First-principles data

HSE06 gives B on N's site in BN (space group F-43m) (charge -1, spin 1/2, about C3v symmetry, nucleus: B with 4 N at 1.56 to 1.57 Å, 4.02 Å from the atom with the most spin, mean of 3 alike) (remark: in a test radical the isotropic part was over 25% off the all-electron value) a principal ¹¹B hyperfine value (smallest in size) of 7.90 MHz, a principal ¹¹B hyperfine value (middle in size) of 8.24 MHz, a principal ¹¹B hyperfine value (largest in size) of 12.8 MHz and a core-polarization part of the isotropic ¹¹B hyperfine coupling of -1.19 MHz.